r2SCAN run on RbCu2F5 (C2/c, No. 15) finished: largest altermagnetic splitting = 0.22 eV, mean altermagnetic splitting = 0.049 eV, lead of the best altermagnetic order over the best other = 4.9 meV per magnetic atom
r2SCAN+U run on LiMnCrF6 (P-42_1m, No. 113) finished: largest altermagnetic splitting = 0.29 eV, mean altermagnetic splitting = 0.060 eV, lead of the best altermagnetic order over the best other = 1.7 meV per magnetic atom
r2SCAN run on α-copper pyrovanadate finished: largest altermagnetic splitting = 0.11 eV, mean altermagnetic splitting = 0.015 eV, lead of the best altermagnetic order over the best other = 2.2 meV per magnetic atom
r2SCAN+U run on brownmillerite Ca2CoFeO5 (Pnma, No. 62) finished: largest altermagnetic splitting = 0.16 eV, mean altermagnetic splitting = 0.013 eV
r2SCAN run on copper iron selenide (CuFeSe2) (Fmm2, No. 42) finished: largest altermagnetic splitting = 0.32 eV, mean altermagnetic splitting = 0.066 eV, lead of the best altermagnetic order over the best other = 23.3 meV per magnetic atom
r2SCAN run on Mn3SeS2 (P-62m, No. 189) finished: largest altermagnetic splitting = 0.95 eV, mean altermagnetic splitting = 0.190 eV, lead of the best altermagnetic order over the best other = 36.1 meV per magnetic atom
r2SCAN+U run on Fe3SbAs2O12 (I4_1md, No. 109) finished: largest altermagnetic splitting = 0.46 eV, mean altermagnetic splitting = 0.121 eV
r2SCAN+rVV10 run on KMnHO (Cc, No. 9) finished: largest altermagnetic splitting = 0.36 eV, mean altermagnetic splitting = 0.077 eV, lead of the best altermagnetic order over the best other = 11.5 meV per magnetic atom
r2SCAN+U run on CaCrO3 (Pnma) finished: largest altermagnetic splitting = 0.14 eV, mean altermagnetic splitting = 0.012 eV, lead of the best altermagnetic order over the best other = 0.0 meV per magnetic atom
r2SCAN+U run on cobalt trifluoride (CoF3) (Imma, No. 74) finished: largest altermagnetic splitting = 0.23 eV, mean altermagnetic splitting = 0.035 eV, lead of the best altermagnetic order over the best other = 22.5 meV per magnetic atom
r2SCAN run on lanthanum cuprate (La2CuO4) (Cmce, No. 64) finished: largest altermagnetic splitting = 0.07 eV, mean altermagnetic splitting = 0.009 eV, lead of the best altermagnetic order over the best other = 0.0 meV per magnetic atom
r2SCAN+U run on Mg4Ni2PtO8 (I4/mmm, No. 139) finished: largest altermagnetic splitting = 0.40 eV, mean altermagnetic splitting = 0.067 eV, lead of the best altermagnetic order over the best other = 30.7 meV per magnetic atom